First-principles data

Q: What does LDA on r2SCAN+rVV10 geometries give for bulk α (corundum, R-3c) Ga2O3 (remark: not checked against measurements)?
A: The energy relative to the bulk β (C2/m) phase is -6.1 meV per cation.